{"compound": "c-C(C)CCHCHCHCH/Ru(10-15)", "method": "optB88-vdW//rev-vdW-DF2", "remark": "the same calculation in rev-vdW-DF2 missed its lab check", "reaction energy of formation from gaseous CH4 and gaseous H2 [eV]": 5.83}
{"compound": "surface-bound MoNF4 on (001)-oriented, Mo/N-terminated beta-phase Mo2N", "method": "RPBE//rev-vdW-DF2", "remark": "the same calculation in rev-vdW-DF2 missed its lab check", "formation energy taking Mo(s), HF(g), NH3(g) and H2(g) as the reference states [eV]": -3.65}
{"compound": "Ti(HN(CH3)2)(N(CH3)2)(NH2)Cp adsorbed on N/Ti-terminated TiN(100)", "method": "r2SCAN+rVV10//rev-vdW-DF2", "remark": "the same calculation in rev-vdW-DF2 missed its lab check", "formation energy taking Ti(s), CH4(g), NH3(g) and H2(g) as the reference states [eV]": 6.42}
{"compound": "adsorbed CCO on Mo(111)", "method": "rev-vdW-DF2", "remark": "this method missed its lab check", "ΔE_form with CH4, H2O and H2 gases as the energy reference [eV]": 1.29}
{"compound": "Rh(CH3C(O)CHC(CH2)O)(acac) adsorbed on Rh(211)", "system": "acac: acetylacetonate", "method": "rev-vdW-DF2", "remark": "this method missed its lab check", "formation energy taking Rh(s), CH4(g), H2O(g) and H2(g) as the reference states [eV]": 8.16}
{"compound": "Cl on O's site in amorphous InGaZnO4 of low density (5.24 g/cm³)", "system": "at an O site originally bonded to Ga at 1.82 Å, Zn at 1.90 Å, In at 2.11 Å, Fermi level at the conduction band minimum, against ½Cl2 and ½O2", "method": "HSE06 (relaxed in HSE06)", "remark": "a learned potential made the glass; not checked against measurements; one site in one model; the ion has left its site, so it's more like an interstitial near a neutral vacancy", "charged-state formation energy (q = -1) [eV]": 2.05}
{"compound": "Ir adatom on H-precovered Ir(211) (5.5 H/nm²)", "system": "in-plane cell area 1.09 nm²", "method": "r2SCAN+rVV10//rev-vdW-DF2", "remark": "the same calculation in rev-vdW-DF2 missed its lab check on clean surfaces", "formation energy relative to Ir(s) [eV]": 1.03, "adsorption energy penalty vs. the clean surface (positive = weaker binding) [eV]": 0.52}
{"compound": "AlCpI adsorbed on Al-terminated γ-TiAl(110)", "method": "r2SCAN+rVV10//rev-vdW-DF2", "remark": "the same calculation in rev-vdW-DF2 missed its lab check; the slab's lower magnetic state isn't used", "formation energy taking Al(s), CH4(g), HI(g) and H2(g) as the reference states [eV]": 3.75}
{"compound": "substitutional Cl on the O site in amorphous Ga-Zn-O (Ga:Zn = 1:5)", "system": "O site, pre-defect bonds 1.82/1.84 Å to Ga and 1.98 Å to Zn, E_F = E_C, vs. ½Cl2 and ½O2", "method": "HSE06 (relaxed in HSE06)", "remark": "a learned potential made the glass; not checked against measurements; one site in one model", "charged-state formation energy (q = +1) [eV]": 2.31}
{"compound": "CH2N adsorbed on Si-terminated hexagonal MoSi2(10-11)", "method": "RPBE//rev-vdW-DF2", "remark": "the same calculation in rev-vdW-DF2 missed its lab check", "ΔE_form with CH4, NH3 and H2 gases as the energy reference [eV]": 1.81}